| Crystal | Case | Theory | Remark | Energy relative to the wurtzite phase [meV per formula unit] |
|---|---|---|---|---|
| NaCl-type Zn0.67Mg0.33O with Ca substituting 8.33% of the cations | stress-free, Zn28Mg16Ca4O48 SQS supercell, one configuration | DFT-r2SCAN | the same calculation in r2SCAN+rVV10 missed its lab check | 29.6 |